r2SCAN + SOC predicts that Li4Be3P3O12Cl (P-43n) has a valence-band spin splitting Δ_v of 0.00 meV and a CB spin splitting of 0.00 meV.
r2SCAN + SOC gives PaCs3Te8 (I-42m) a valence-band spin splitting Δ_v of 0.00 meV, a valence-band spin-splitting constant of 0.09 eV Å, a CB spin splitting of 25 meV and a spin-splitting coefficient α_CB of 0.15 eV Å.
r2SCAN + SOC gives C15H15ClN4O4 (P-1) a valence-band spin splitting Δ_v of 0.00 meV, a valence-band spin-splitting constant of 0.00 eV Å, a CB spin splitting of 0.00 meV and a spin-splitting coefficient α_CB of 0.00 eV Å.
r2SCAN + SOC predicts that Hg2GeTe4 (I-4) has a valence-band spin splitting Δ_v of 8 meV, a valence-band spin-splitting constant of 0.76 eV Å, a CB spin splitting of 2 meV and a spin-splitting coefficient α_CB of 0.46 eV Å.
r2SCAN + SOC predicts that Hg2AgYF8 (I422) has a valence-band spin splitting Δ_v of 0.00 meV and a CB spin splitting of 0.00 meV.
r2SCAN + SOC gives KTlB2H8 (R-3m) a valence-band spin splitting Δ_v of 0.00 meV, a valence-band spin-splitting constant of 0.00 eV Å, a CB spin splitting of 0.00 meV and a spin-splitting coefficient α_CB of 0.00 eV Å.
r2SCAN + SOC predicts that Mg2Fr2S3 (C2/m) has a valence-band spin splitting Δ_v of 0.00 meV, a valence-band spin-splitting constant of 0.00 eV Å, a CB spin splitting of 0.00 meV and a spin-splitting coefficient α_CB of 0.00 eV Å.
r2SCAN + SOC predicts that C14H8N2O4 (Pc) has a valence-band spin splitting Δ_v of 0.00 meV and a CB spin splitting of 0.00 meV.
r2SCAN + SOC gives Ga2ZnGeN4 (I-42m) a valence-band spin splitting Δ_v of 0.00 meV and a CB spin splitting of 0.00 meV.
r2SCAN + SOC gives Cd2CaTl3F9 (P-3m1) a valence-band spin splitting Δ_v of 0.00 meV, a valence-band spin-splitting constant of 0.00 eV Å, a CB spin splitting of 0.00 meV and a spin-splitting coefficient α_CB of 0.00 eV Å.
r2SCAN + SOC predicts that BiCoSeO6 (P-31c) has a valence-band spin splitting Δ_v of 0.00 meV, a valence-band spin-splitting constant of 0.00 eV Å, a CB spin splitting of 0.00 meV and a spin-splitting coefficient α_CB of 0.00 eV Å.
r2SCAN + SOC gives C8H18N2O9 (P2/c) a valence-band spin splitting Δ_v of 0.00 meV, a valence-band spin-splitting constant of 0.00 eV Å, a CB spin splitting of 0.00 meV and a spin-splitting coefficient α_CB of 0.00 eV Å.
r2SCAN + SOC gives NbTlFr2O4 (I-4) a valence-band spin splitting Δ_v of 36 meV and a CB spin splitting of 5 meV.
r2SCAN + SOC predicts that NbLiF6 (R-3) has a valence-band spin splitting Δ_v of 0.00 meV, a valence-band spin-splitting constant of 0.00 eV Å, a CB split-off energy of 0.13 eV, a CB spin splitting of 0.00 meV and a spin-splitting coefficient α_CB of 0.00 eV Å.
r2SCAN + SOC predicts that Cs2CO3 (P21/c) has a valence-band spin splitting Δ_v of 0.00 meV, a valence-band spin-splitting constant of 0.00 eV Å, a CB spin splitting of 0.00 meV and a spin-splitting coefficient α_CB of 0.00 eV Å.
r2SCAN + SOC gives Pb2Rb3Br5Cl2 (I4/mmm) a valence-band spin splitting Δ_v of 0.00 meV, a valence-band spin-splitting constant of 0.00 eV Å, a CB spin splitting of 0.00 meV and a spin-splitting coefficient α_CB of 0.00 eV Å.